{"formula": "Cl₂CsF₂In", "sg": "P4/mmm", "xc": "HSE", "calculated min. direct gap [eV]": 5.08, "calculated fundamental gap including spin–orbit effects [eV]": 5.02}